| crystal | case | theory | remark | (+1/0) charge transition level above the a-In2O3 VBM [eV] |
|---|---|---|---|---|
| O vacancy with added S near the amorphous HfO2/amorphous In2O3 interface | 2.0 Å into the amorphous HfO2 from interface 1 | TASK | one site in one model; a metastable level in HSE06; the same calculation in HSE06 missed its lab check | 1.36 |